First-principles data

| Crystal | Symmetry | Case | Theory | Remark | Result |
|---|---|---|---|---|---|
| TiCoGe | - | (101̄0)-cut slab, thickness ≈ 10 Å, indices referred to the ordered cell, Mo substituted for the outermost Co | HSE06 | - | computed band gap 0.00 eV |
| Zr4Cu4Si3GeAs4 | I-42m | - | r2SCAN | - | formation energy -0.68 eV/atom |
| La3NiSn | P63/mmc | (10-10) surface, 12.8 Å film | MACE-MPA-0 (machine-learned potential) | - | surface energy 0.46 J/m2 |
| Au4CuInSn6 | R3 | - | HSE06 | - | density of states within about 0.4 eV of the Fermi level 0.342 states/eV per atom |
| Ni₂Si₃ | P4̄c2 | - | PBEsol | - | formation energy -0.28 eV/atom |
| BSe | Fmm2 | atomically thin sheet, number of layers: 2 | revTPSS | doubtful: the result may owe much to the strain of another method's geometry | ionization energy 5.42 eV |
| MgY₃Pd₂CuAl₂ | Amm2 | (010) face, 6.2 Å thin film | PET-MAD-S 1.6 (machine-learned potential) | - | surface energy 1.51 J/m2 |
| Au₇Ag₅ | C2/m | neutral Ag vacancy (next to 2 Ag and 10 Au), Au-rich case, periodic cell with 36 atoms | r2SCAN | - | formation energy 0.55 eV |
| CuAg₃TiTe₄ | I222 | - | HSE06 | - | density 6.162 g/cm³; mean distance to the nearest neighbour 2.649 Å; lattice constant a 6.152 Å; lattice constant b 6.442 Å; lattice constant c 12.86 Å; mean distance from Cu to its 4 nearest neighbours 2.580 Å |
| In₆P₂As₃Sb | C2 | neutral Sb antisite on the P site (site 1 of 2), 36 atoms per supercell, pure elements as reference | HSE06 | doubtful: it includes the strain energy of another functional's geometry | formation energy 0.34 eV |
| La₂Ir₄InGa₃ | P4̄m2 | Ru incorporated on the Ir sublattice (site 1 of 3), with 5% ruthenium | PBEsol | - | density of states within about 0.4 eV of the Fermi level 0.489 states/eV per atom |
| InGa₅P₄As₂ | Pm | - | HSE06 | - | computed widest gap near the Fermi level 1.700 eV; computed gap between filled and empty levels 1.700 eV |